Simulation summary

When an atomically thin sheet of rhombohedral FeTiI6 [R3] (number of layers: 2) is calculated with rVV10, the WF is 5.32 eV.

We ran DFT (PBEsol) on a (100)-oriented monoclinic Ni3Co2Fe surface [C2/m] (slab thickness = 6.0 Å) and found that its WF is 5.09 eV.

We ran DFT (PBEsol) on a (100) film of Ni2MnGa (about 8 Å thick ({110} on the underlying tetragonal axes), with Sc for the outermost Mn) and found that its WF is 3.91 eV.

We ran DFT (PBEsol) on a (110)-oriented orthorhombic Sn2Li7 surface [Cmmm] (slab thickness = 11.9 Å) and found that its WF is 3.77 eV.

When a (001)-oriented tetragonal ordered W0.5Mo0.5Si2 surface [I41/amd] (slab thickness = 3.9 Å) is calculated with DFT (PBE), the WF is 4.54 eV.

When a (100)-oriented orthorhombic PtZrGe2 surface [Pmn21] (slab thickness = 8.1 Å) is calculated with DFT-LDA, the WF is 4.22 eV.

When a (001)-oriented tetragonal RhLi4H4 surface [I4/m] (slab thickness = 8.0 Å) is calculated with revPBE, the WF is 2.86 eV.

When the (101) surface of CoNiSi4 [P4/mmm] (9.2 Å film) is calculated with DFT (PBE), the WF is 5.09 eV.